{"formula": "MnHgS₂", "sg": "#115", "xc": "r²SCAN+rVV10", "net spin moment [μB/atom]": 0.0}
{"formula": "Zr₂ZnN₃", "sg": "#160", "xc": "r²SCAN+rVV10", "computed band gap [eV]": 0.0}
{"formula": "OsSi₂", "sg": "#12", "xc": "r2SCAN meta-GGA", "net spin moment [μB/atom]": 0.0}
{"formula": "AlLiTe₂", "sg": "#33", "xc": "r2SCAN meta-GGA", "enthalpy of formation [eV per atom]": -0.9}
{"formula": "CeMgRh2", "sg": "Fm-3m", "xc": "a learned potential, quasi-harmonic to first order, on a structure that the potential relaxed and DFT didn't", "linear thermal expansion coefficient α_c at 300 K calculated with a machine learning interatomic potential [10⁻⁶/K]": 11.9}
{"formula": "Zr₂GeSb₃", "sg": "#115", "xc": "r2SCAN meta-GGA", "phonon contribution to the resistivity at T = 300 K along the best-conducting axis [μΩ·cm]": 26.23, "ρ_max/ρ_min over crystal directions": 6.97, "phonon-limited resistivity at 77 K from the Ziman formula (r2SCAN) [μΩ·cm]": 6.40, "r2SCAN relative temperature coefficient of the electron-phonon resistivity, d(ln ρ)/dT, at 300 K [% per K]": 0.35, "electron transport lifetime τ_tr at 300 K (Drude model, r2SCAN) [fs]": 11.4, "Drude plasma frequency calculated with r2SCAN [eV]": 3.42}
{"formula": "Be₄Na₃As₄", "sg": "#187", "xc": "DFT (PBE)", "enthalpy of formation [eV per atom]": -0.2}
{"formula": "VNa₃S₄", "sg": "#217", "xc": "r2SCAN meta-GGA", "enthalpy of formation [eV per atom]": -1.2}
{"formula": "HgCs₂O₂", "sg": "#139", "xc": "r2SCAN meta-GGA", "calculated density [g cm⁻³]": 5.83, "energy above the convex hull of competing phases [meV/atom]": -238, "cohesive energy [eV per atom]": 2.66}
{"formula": "ZnInO(BO3)", "sg": "C2/m", "xc": "r2SCAN meta-GGA", "conduction-band density of states effective mass [m_e]": 0.34, "smallest principal value of the conduction-band effective mass tensor [m_e]": 0.33, "electron effective mass in the heaviest direction [m_e]": 0.38, "vertical energy gap from the conduction band edge to the next band up [eV]": 2.10, "DOS effective mass m_d* for holes [m_e]": 4.43, "hole effective mass in the lightest direction [m_e]": 1.20}
{"formula": "GaSnO₄B", "sg": "#62", "xc": "HSE06 hybrid DFT", "computed minimum direct energy gap [eV]": 4.06, "computed energy gap including spin-orbit interaction [eV]": 3.95}
{"formula": "Th₄Ge₃", "sg": "#166", "xc": "r2SCAN meta-GGA", "enthalpy of formation [eV per atom]": -0.7}
{"formula": "InK₂CsP₂", "sg": "#12", "case": "temperature: 300", "xc": "Boltzmann equation in PET-MAD, on a structure that the potential relaxed and DFT didn't", "relative weight of the Wigner coherence term in κ_lat at 300 K (BTE with an ML interatomic potential) [%]": 15, "Γ_4ph/Γ_total of heat-carrying modes (300 K, BTE, ML potential) [%]": 13, "phonon mean free path at 50% cumulative lattice thermal conductivity at 300 K (BTE, machine-learning potential) [nm]": 16.7}
{"formula": "La₃Si₂I₂", "sg": "#71", "xc": "r²SCAN+rVV10", "enthalpy of formation [eV per atom]": -1.2}
{"formula": "Sr₂K₃As₃", "sg": "#121", "xc": "r²SCAN+rVV10", "net spin moment [μB/atom]": 0.0}
{"formula": "SbSe₂", "sg": "#164", "xc": "PBEsol with the coupling to phonons", "linear specific heat coefficient [mJ/(mol K²)]": 9.93}
{"formula": "KAcO2", "sg": "C2/c", "xc": "r2SCAN meta-GGA", "net spin moment [μB/atom]": 0.0}
{"formula": "Zn₃Cu", "sg": "#62", "xc": "r2SCAN meta-GGA", "mean atomic volume [Å³ per atom]": 13}
{"formula": "C15 Rh₂Lu", "xc": "r²SCAN with the coupling to phonons", "electronic specific heat coefficient γ calculated with r2SCAN [mJ/(mol K²)]": 4.63}
{"formula": "InSe", "sg": "#166", "xc": "r²SCAN+rVV10, averaged at 300 K", "mean hole effective mass m_h* [m_e]": 0.30, "experiment": "InSe (hexagonal): hole mass = 0.5 m_e (in the basal plane)"}
{"formula": "InBr", "sg": "P4/nmm", "xc": "optB86b-vdW", "enthalpy of formation [eV per atom]": -0.7, "experiment": "InBr (Cmcm): formation enthalpy = -175.3 kJ/mol (298.15 K)"}
{"formula": "HfSn2S6", "sg": "P-31m", "xc": "r²SCAN+rVV10", "E_exf [meV/Å²]": 15.6}
{"formula": "CaIn2Sn2", "sg": "Cmmm", "case": "wavelength: 300, thickness: 10", "xc": "PBE, from the optical spectrum", "ω_p,intra [eV]": 5.25}
{"formula": "AuRbS₂", "sg": "#127", "xc": "r²SCAN+rVV10", "computed band gap [eV]": 1.3}
{"formula": "MoTi₃Y₂O₁₂", "sg": "#14", "xc": "r2SCAN meta-GGA", "calculated density [g cm⁻³]": 4.93, "energy above the convex hull of competing phases [meV/atom]": 2, "cohesive energy [eV per atom]": 6.72}
{"formula": "Dy₃WO₉B", "sg": "#173", "xc": "r2SCAN meta-GGA", "remark": "4f moments left out", "net spin moment [μB/atom]": 0.0}
{"formula": "Tl₈Ca₂N", "sg": "#164", "xc": "r²SCAN+rVV10, from the Fermi surface", "average plasma frequency [eV]": 4.46}
{"formula": "GaY₃C", "sg": "#221", "xc": "r²SCAN+rVV10", "net spin moment [μB/atom]": 0.0}
{"formula": "UNa₄OS₄", "sg": "#87", "xc": "r2SCAN meta-GGA", "computed minimum direct energy gap [eV]": 1.03}
{"formula": "ramsdellite TiO₂", "xc": "r2SCAN meta-GGA", "optical dielectric constant calculated with r2SCAN": 5.73, "experiment": "TiO2 (rutile, P42/mnm): electronic permittivity = 7 (single crystal, direction not clearly stated)"}
{"formula": "Nb₂BaO₅", "sg": "#141", "xc": "DFT (PBEsol)", "net spin moment [μB/atom]": 0.0}
{"formula": "CaBa₂Cl₆", "sg": "#189", "xc": "HSE06 hybrid DFT", "computed band gap [eV]": 5.4}